Simulation summary

HSE06+D3(BJ) gives a 2D sheet of ordered Ge$_{0.5}$Sn$_{0.5}$S$_2$ (using the GeSnSe$_4$ cell parameters) an electron affinity (EA) of 5.52 eV.
DFT-LDA predicts that a sheet of Cd2ZnCl6 (+1.2% biaxial strain in its plane) has an electron affinity (EA) of 3.94 eV.
PW91 gives a 2D sheet of SnSiSSe$_3$ (remark: doubtful) an electron affinity (EA) of 5.73 eV.
HSE06@PBE gives a 2D sheet of Mo$_3$S$_5$Te (remark: doubtful) an electron affinity (EA) of 3.25 eV.